Compound & Symmetry & System & observed & Method & Remark & Result \\
\hline
Mg5Ni3O8 (magnesium nickel oxide) & R-3m & up-up-down magnetic order & - & B3LYP & - & magnetization M 0.1 μB per atom \\
Ba2LaBiO6 & R-3 & - & Ba2LaBiO6 (monoclinic double perovskite, C2/m): optical gap 1.77 eV (powder, diffuse reflectance) & DSH & - & calculated lowest direct band-gap energy E_dir 4.725 eV \\
Zr5Al2Si3 (zirconium aluminum silicide) & R-3m & - & - & PET-OMat-S (machine-learned potential) & - & shear modulus (VRH average) 27.07 GPa; VRH-averaged elastic modulus E 74.01 GPa; elastic stiffness c11 106.3 GPa; elastic stiffness c12 86.12 GPa; elastic stiffness c13 78.63 GPa; elastic stiffness c33 138.5 GPa \\
intermetallic IrCo4Ag & P3m1 & - & - & hybrid DFT (HSE06) & - & mean atomic volume 14 Å³ per atom \\
C9F5N & P-1 & - & - & rVV10 & - & frequency of the lowest Γ-point optical mode (negative values denote imaginary frequencies) 29.79 1/cm \\
sodium oxide & P-3m1 & - & Na2O (anti-fluorite, Fm-3m): formation enthalpy -1.44 eV/atom (298 K) & PBEsol+D3(BJ) & doubtful: it includes the strain energy of another functional's geometry & heat of formation -1.1 eV/atom \\
Ga2Ti2O7 (gallium titanium oxide) & C2/m & - & - & hybrid DFT (HSE06) & - & calculated band gap 4.7 eV \\
Ba5B3O9F & Cm & - & - & DFT (r2SCAN) & - & orientationally averaged effective hole mass (harmonic average) 3.452 m_0 \\